DFT results

Cu (Fm-3m), randomly distributed substitutional S on Cu sites, defect-to-lattice-site ratio 5.8:100
functional: PBEsol
typical distance from S to the nearest S: 3.37 Å
typical distance from S to the nearest Cu: 2.39 Å
typical distance from Cu to the nearest Cu: 2.50 Å

reaction Ru(Me-amd)2(CO)2* → Ru(Me-amd)(CO)2* + Me-amd* on Al-terminated RuAl(100) precovered with 1.9 Me-amd per nm², 1.61 nm² cell, Me-amd: N,N'-dimethylacetamidinate
functional: r2SCAN+rVV10//rev-vdW-DF2
remark: the same calculation in rev-vdW-DF2 missed its lab check on clean surfaces' barriers; DFT didn't follow the whole path
activation barrier from the adsorbed reactant: 0.70 eV

RhAl (Pm-3m), Pt migration by the vacancy mechanism, on Rh's site, paired with a vacancy of Rh
functional: RPBE on r2SCAN geometries
remark: not checked against measurements
solute-vacancy binding energy (positive if they attract): 0.27 eV

ZrB2 (P6/mmm), vacancy-mediated manganese diffusion, substitutional on the Zr site, paired with a Zr vacancy, chemical potentials limited by the elemental phases or spontaneous vacancy formation, competing compounds neglected
functional: r2SCAN
remark: this method missed its lab check; may not be converged with the cell's size; diffusion in real samples may be far faster
activation energy of diffusion with equilibrium vacancies (Zr-rich): 10.30 eV
activation energy of diffusion with equilibrium vacancies (B-rich): 7.10 eV

amorphous In-Ga oxide (In:Ga = 1:1), O atom (bonded to 2 In and 1 Ga; to 2 In and 2 Ga without the defect; 2.74 Å from the defect) at an O vacancy (charge +2; the missing O was bonded to 3 In and 1 Ga; nearest metals In at 2.3 Å, Ga at 2.4 Å, In at 2.6 Å, In at 2.8 Å and In at 3.8 Å)
functional: r2SCAN
remark: not checked against measurements; a learned potential made the glass; without the cell's charged background, about 0.2 eV higher per unit of positive charge; with the core hole its sign may differ
initial-state O 1s binding-energy shift (relative to its element's mean in the defect-free film): 0.32 eV
initial-state O 1s binding-energy shift (relative to the same atom without the defect): 0.18 eV

amorphous SiO2 with 4.1 F per nm², etch step (*O)2SiF2 + H2O(g) → (*O)SiF2(OH) + *OH (H2O breaking the Si-O back bond; once the site has reacted with 1 HF), at the Si that starts bonded to F at 1.56, F at 1.57, O at 1.60 and O at 1.60 Å, whose 1.60 Å bond breaks, 1.45 nm² cell
functional: r2SCAN+rVV10
remark: this method missed its lab check on barriers; one patch of a glass that a learned potential made; one site of one small amorphous model; the surface is metastable, as it has a lower form
activation barrier (from the adsorbed state): 1.14 eV
transition-state energy (relative to the separated reactants): 0.64 eV
reverse barrier: 1.07 eV

amorphous 3:1:1 indium-gallium-zinc oxide, O atom (bonded to 2 In and 2 Zn; 3.31 Å from the defect) at an O vacancy (charge +2; the missing O was bonded to 3 In and 1 Zn; nearest metals In at 2.5 Å, In at 2.6 Å, Zn at 2.7 Å, In at 2.9 Å and In at 3.4 Å)
functional: r2SCAN
remark: not checked against measurements; a learned potential made the glass; without the cell's charged background, about 0.2 eV higher per unit of positive charge; with the core hole its sign may differ
initial-state O 1s binding-energy shift (relative to its element's mean in the defect-free film): -0.06 eV
initial-state O 1s binding-energy shift (relative to the same atom without the defect): 0.23 eV

amorphous 1:1:4 indium-gallium-zinc oxide, In atom (bonded to 5 O; to 6 O without the defect; 3.07 Å from the defect) at an O vacancy (charge 0; the missing O was bonded to 2 In and 2 Zn; nearest metals In at 1.5 Å, Zn at 1.8 Å, Zn at 2.2 Å, Ga at 3.0 Å and In at 3.1 Å)
functional: r2SCAN
remark: such values missed their lab check, which had only other elements; a learned potential made the glass
quadrupole coupling C_Q of ¹¹⁵In: 222 MHz
field-gradient asymmetry η: 0.53

gas-phase reaction between SiCl(CH3)3 and CF3 yielding SiCl(CH2)(CH3)2 and CHF3 by abstraction
functional: transition-state theory with Eckart tunneling on ωB97M-V//ωB97X-D3(BJ)
log10 of the rate constant in cm³ molecule⁻¹ s⁻¹ (100 °C, high-pressure limit): -18.0
log10 of the rate constant in cm³ molecule⁻¹ s⁻¹ (200 °C, high-pressure limit): -17.3
log10 of the rate constant in cm³ molecule⁻¹ s⁻¹ (300 °C, high-pressure limit): -16.8
log10 of the rate constant in cm³ molecule⁻¹ s⁻¹ (400 °C, high-pressure limit): -16.3

GaP, Si_Ga-Va_P, charge +1, spin 1/2, about Cs symmetry, nucleus: Ga with 4 P at 2.36 to 2.37 Å, 7.66 Å from the atom with the most spin, mean of 2 alike
functional: r2SCAN on HSE06 geometries
remark: this charge is never the stable one
net spin on the atom (in its Voronoi cell): 0.010 electrons

ferroelectric orthorhombic HfO2, La_Hf-Ta_Hf, charge -3, spin 1/2, about C1 symmetry, nucleus: O with 1 Ta at 2.05 Å, 2 Hf at 2.07 Å and 1 La at 2.57 Å, 2.05 Å from the atom with the most spin
functional: r2SCAN on HSE06 geometries
remark: the electron may be partly the host's own; in a test radical the isotropic part was over 25% off the all-electron value
isotropic ¹⁷O hyperfine coupling a: -3.24 MHz
axial ¹⁷O hyperfine coupling b (A∥ = a + 2b): -4.46 MHz

the reaction AlF3* → AlF2* + F* on Al-terminated Ni2Al3(10-11)
functional: harmonic transition-state theory on RPBE//rev-vdW-DF2
log10 of the forward rate constant in s⁻¹ (200 °C): 5.6
log10 of the forward rate constant in s⁻¹ (300 °C): 6.9
log10 of the forward rate constant in s⁻¹ (400 °C): 7.9
log10 of the backward rate constant in s⁻¹ (300 °C, per site at unit coverages): 8.8
log10 of the reaction probability per collision from the gas (300 °C): 0.0

Si(100)-(2×1), with one OH and one H on each dimer, and every OH on the same side of the row, reaction O-H* + ZrCp(NMe2)3 → O-Zr(C5H5)(NMe2)2* + HNMe2 (first ligand exchange), 1.18 nm² cell
functional: HSE06-D3(BJ)//r2SCAN+rVV10
remark: its k-points omit Γ, so the gap may be too wide
theoretical gap of the thin slab with its surface states (before the step): 1.99 eV
highest occupied level of the slab (before the step, relative to vacuum): -5.25 eV
lowest unoccupied level of the slab (before the step, relative to vacuum): -3.26 eV
theoretical gap of the thin slab with its surface states (after the step, with any gaseous product gone): 1.98 eV
highest occupied level of the slab (after the step, with any gaseous product gone, relative to vacuum): -4.76 eV
lowest unoccupied level of the slab (after the step, with any gaseous product gone, relative to vacuum): -2.78 eV

WSi2, [001]-oriented step edge on the (110) face, single-height step on vicinal C11b (320), unreconstructed, L_terrace = 11.3 Å, average over Si with 8 neighbours within 3.13 Å
functional: PBEsol
outward displacement from the bulk site (normal to the vicinal surface): 0.02 Å
mean change in its bond lengths from the bulk: 0.0 %

isolated Al2O3(001) slab of 3 cation layers built from the θ phase (C2/m), orientation given in the axes of a 11.8 × 2.9 × 5.6 Å cell, both faces clean
functional: HSE06 on r2SCAN+rVV10 geometries
remark: not checked against measurements; it may have no barrier to the lower form; only metastable
surface energy (mean of both faces): 1.9 J/m²
energy relative to the bulk α (corundum, R-3c) phase: 725.4 meV per cation
magnitude of the difference between its faces' vacuum levels: 0.66 eV

clean Al(111), surface Al atom (bonded to 8 Al, and to F of the adsorbate; 0.1 Å above the adsorbate-free surface's top heavy atom) beside the adsorbed product of the step WF5* → WF4* + F* (earlier: WF6 dissociates at its bond to F), areal coverage of 0.91 per square nanometer
functional: PBEsol ΔSCF on r2SCAN+rVV10 geometries
remark: its lab check passed, but had no case like this; not fully relaxed in its magnetic state; may be in another magnetic state; the product may have lower forms
core-level Al 2p3/2 binding energy (from the Fermi level, calibrated to one measured line): 73.08 eV
core-level Al 2p3/2 binding-energy shift (relative to the substrate's own line): 0.44 eV

adsorbed Rh(CH2CHCH2)(CO)2 on Rh(211) with preadsorbed NH at 7.5 per nm², cell cross-section 1.07 nm^2
functional: rev-vdW-DF2
remark: the layer rearranges into a higher form than its reference, and a lower one may exist
net Bader charge on the adsorbate: -0.52 e
work function change on adsorption: 0.54 eV
highest harmonic wavenumber of the adsorbate: 3038 cm-1

baddeleyite (ZrO2), Nb_Zr-F_i, charge -1, spin 1/2, about C1 symmetry, nucleus: Zr with 7 O at 2.06 to 2.24 Å, 3.42 Å from the atom with the most spin
functional: r2SCAN on HSE06 geometries
net spin on the atom (in its Voronoi cell): 0.009 electrons

H-terminated diamond(100)-(2×1), one H per dimer atom, after adsorption of 2.0 HCl per nm², reaction HCl(g) → HCl(surface, split or whole), 1.01 nm^2 surface supercell
functional: r2SCAN+rVV10
remark: this method missed its lab check on metals; a rebuilt layer, which a real surface needn't reach
mean reaction energy (from zero up to this coverage): 0.31 eV
mean reaction energy (from 1.0 per nm² up to this coverage): -0.29 eV

CdTe (F-43m) with I on 6.25% of the Te sites (9.0×10²⁰ cm⁻³), periodic array of neutral dopants, at the undoped r2SCAN+rVV10 lattice, no spin-orbit coupling
functional: LAK on r2SCAN geometries
remark: not checked against measurements
band velocity relative to the undoped band's (corrected for the array's band folding, at the Fermi surface): 0.98
spectral weight kept by the unfolded band (at the Fermi surface): 96 %
share of the band on I (at the Fermi surface): 2.9 %
share of the band on the replaced atom before doping (at the Fermi surface): 2.8 %

initially bare 4H-SiC(11-20), after adsorbing 3.7 S per nm², reaction H2S(g) → S(surface) + H2(g), 1.07 nm² cell
functional: (RPA+rSE)@PBEsol//r2SCAN+rVV10
remark: r2SCAN+rVV10 missed its lab check on metals
mean reaction energy (from zero up to this coverage): -1.58 eV

initially bare Nb(110), after adsorbing 6.5 S per nm², 0.92 nm² cell
functional: RPBE//r2SCAN+rVV10
remark: r2SCAN+rVV10 missed its lab check on level shifts
work function: 5.09 eV
change in work function from the unmodified surface: 0.71 eV

SiHI3 adsorbed on Si/Ti-terminated C54-TiSi2(131) (axes a < b < c)
functional: detailed balance with unit sticking on rev-vdW-DF2
remark: this method missed its lab check on binding energies; some starts fell apart, so it may be short-lived
log10 of the desorption rate constant in s⁻¹ (200 °C): -14.0
log10 of the desorption rate constant in s⁻¹ (300 °C): -8.7
log10 of the desorption rate constant in s⁻¹ (400 °C): -5.0

GaAs, C_As-Va_Ga, total magnetic moment 0 μB for q = 0 and 1 μB for q = -1, metastable configuration at q = -1
functional: HISS
remark: the same atoms are lower as another defect; the pair isn't bound at some charges; such values missed their lab check
vertical photoionization energy (electron release from charge -1): 0.78 eV
vertical emission energy if radiative (hole capture at charge -1): 0.94 eV

P substituting for W at the coincidence interface of tetragonal WSi2(110) with Ta-terminated WC-type TaN(0001), one solute atom per 0.71 nm², matched at 4:9 surface cells, rotated by 0.2°, TaN strained by 3.1% and 2.3%
functional: RPBE
remark: not checked against measurements; an idealized interface, with no sites tried inside the TaN
segregation energy from a substitutional site in bulk WSi2 (negative if bound) (most stable site): -3.21 eV

encounter complex in the gas-phase protolytic reaction of Ta(CH3O)(CH3)3Cl with CH3OH yielding Ta(CH3O)2(CH3)3 and HCl, calculated as a singlet
functional: ωB97M-V//ωB97X-D3(BJ)
remark: not checked against measurements
enthalpy at 298 K relative to the separated reactants: -32.2 kJ/mol

NbN (P-6m2), O at a vacancy trap on the Nb sublattice, 2 Nb and 4 N around the oxygen atom
functional: r2SCAN
remark: not checked against measurements
binding energy of interstitial O to the vacancy (positive if they attract, without zero-point energy): 0.82 eV
binding energy of interstitial O to the vacancy (positive if they attract, with zero-point energy): 0.85 eV

amorphous 2:2:1 indium-gallium-zinc oxide, O atom (of a hydroxyl; neighbours Zn at 1.99 Å (which has 4 O), In at 2.12 Å (6 O), In at 2.55 Å (6 O); H at 0.985 Å; 0.98 Å from the defect) at interstitial H (charge +1; as a hydroxyl; nearest metals Zn at 2.5 Å, Zn at 2.7 Å, Ga at 2.8 Å, In at 2.8 Å and In at 2.9 Å)
functional: LAK with a full core hole on r2SCAN geometries
remark: such values missed their lab check; a learned potential made the glass
shift of the onset of the O K-edge absorption (relative to the same atom without the defect): 2.44 eV
shift of the centroid of the O K-edge absorption (relative to the same atom without the defect): 1.01 eV

hydroxylated wz-ZnO(0001) (5.6 μ-OH nm⁻²), C atom (bonded to 2 H and C, and to O of the surface) of intact adsorbed C2H4, areal coverage of 0.92 per square nanometer
functional: PBEsol ΔSCF on r2SCAN+rVV10 geometries
remark: not checked against measurements; the slab has an unscreened polarization field; a bond of the surface opens
core-level C 1s binding-energy shift (relative to C bonded to 2 H and C in gaseous C2H4): -1.48 eV

SiOCN glass (H atomic fraction 11%, model stoichiometry Si40O40N18C10H14), reaction Si-C + HBr → Si-Br + H-C of one molecule with one Si-C bond, minimum over the sampled bonds of this type
functional: PBE0-D3(BJ) on r2SCAN+rVV10 geometries
remark: the same calculation in r2SCAN+rVV10 missed its lab check on reaction energies; the glass is a bond-switching model
reaction energy (from the free gas and the empty glass, negative if favourable): -2.89 eV

Na adatom on W(100)
functional: transition-state theory on r2SCAN+rVV10
remark: this method missed its lab check on barriers; the slab's magnetism may be an artefact
rate per path of hopping in the easiest direction (25 °C): 1.6e+10 s⁻¹
rate per path of hopping in the easiest direction (100 °C): 4.1e+10 s⁻¹

Pt (Fm-3m), (5 -1 1) surface, unreconstructed, vicinal to (100)
functional: PBEsol
remark: not checked against measurements
work function: 5.7 eV